{"compound": "In2Al2SbAs3", "space_group": "R3m", "method": "PET-OMAD-S (machine-learned potential)", "bulk modulus B_0 [GPa]": 54}
{"compound": "Hf2ZrNbO8", "space_group": "Pmm2", "method": "PBEsol+SOC", "remark": "doubtful", "density of electronic states g(E) within roughly 0.4 eV on either side of the Fermi level [states/eV per atom]": 0.247}
{"compound": "C", "space_group": "R-3m", "system": "initially R-3m, polymorph 1", "method": "rev-vdW-DF2", "relative total energy (P63/mmc phase taken as zero) [meV per atom]": 5.59}
{"compound": "SrPbRu2O6", "space_group": "I-42m", "system": "-2% biaxial strain in the (110) plane", "method": "WC", "magnetic moment [μB per atom]": 0.21}
{"compound": "Sr2MgWO6", "space_group": "I4/m", "system": "+1.6% [001] uniaxial strain", "method": "PBEsol", "atomic volume [Å³ per atom]": 12.4}
{"compound": "VSnTe4", "space_group": "P3m1", "method": "PBE+D3(BJ)", "density of electronic states g(E) within roughly 0.2 eV on either side of the Fermi level [states/eV per atom]": 0.753, "spin polarization near the Fermi level [%]": 51.82, "maximum spin magnetic moment on a single atom [μ_B]": 1.612}
{"compound": "SnSSe", "space_group": "P2/m", "system": "+2% [001] uniaxial strain", "method": "r2SCAN+D3(BJ)-ATM", "atomic volume [Å³ per atom]": 25.2}
{"compound": "alpha-NaAlO2", "system": "under biaxial strain of +1.2% in the (0001) plane", "method": "PBE", "remark": "without LO-TO splitting", "maximum zone-center phonon frequency (no LO-TO splitting) [cm^-1]": 636}
{"compound": "hexagonal close-packed Re", "system": "under biaxial strain of -0.75% in the (0001) plane", "method": "PBEsol", "calculated band gap [eV]": 0.00, "experiment": "unstrained Re (P63/mmc): band gap = 0 eV (a metal, no gap)"}
{"compound": "Bi2O2Te", "space_group": "I4/mmm", "method": "PBE", "atomic volume [Å³ per atom]": 21.2}
{"compound": "ordered CoP0.5As0.5", "space_group": "Pmc21", "system": "under biaxial strain of -1.2% in the (001) plane", "method": "PET-MAD-S 1.6 (machine-learned potential)", "atomic volume [Å³ per atom]": 12.0}
{"compound": "HfZrCrN3", "space_group": "Imm2", "method": "MACE-MPA-0 (machine-learned potential)", "heat of formation [eV/atom]": -1.31}